First-principles data

| crystal | symmetry | functional | formation enthalpy [eV per atom] |
|---|---|---|---|
| NiFe7 | Cmmm, No. 65 | MACE-MPA-0 (machine-learned potential) | 0.00 |